First-principles data

| crystal | symmetry | system | functional | result |
|---|---|---|---|---|
| SrAl4O7 | C2/c | Mn substituting for Al (site 1 of 2), 1 in 8 | r2SCAN+rVV10 | substitutional energy 3.78 eV |
| SiSTe | #14 | - | LDA | average electron effective mass 0.54 m_0 |